crystal; space group; case; functional; average DOS within approximately ±0.2 eV of the Fermi level [states/eV per atom]; mean magnitude of the group velocity on the Fermi surface [10⁵ m/s]; E_strain [meV/atom]; uniaxial normal stress (compression negative) [GPa]
Ni2CuSn; Fm-3m; +1% uniaxial strain along [110]; SOGGA11; 0.650; 5.296; 0.103; 0.043